With DFT (PBE), we obtain for trigonal Sn2CuAu (P-3m1) a density of states within about 0.2 eV of the Fermi energy of 0.341 states/eV per atom and a mean Fermi speed of 11.06 10⁵ m/s.